Q: What does r2SCAN+rVV10 give for Mg2ZnP2 (P3m1, #156)?
A: The κ_L along the highest-κ direction at 300 K (r2SCAN, BTE) is 2.53 W/(m K).

Task: estimate the HSE06 result for MgCdO2 (R-3m, #166).
Answer: net magnetic moment μ 0.0 Bohr magnetons per atom

Task: estimate the r2SCAN result for SrPrAl3O7 (Cmm2, #35).
Answer: density 4.34 g cm⁻³ and decomposition energy (negative if stable) 4 meV atom⁻¹

Q: What does r2SCAN give for a (210) slab of L21 Co2FeSi?
A: The work function is 4.5 eV.